Simulation summary

Compound & Symmetry & Case & Functional & Valence band maximum below the vacuum level [eV] \\
\hline
Ge2Si3 & C2/m, #12 & (110) facet, 7.7 Å film, hydrogen-capped & PW91 & 4.88 \\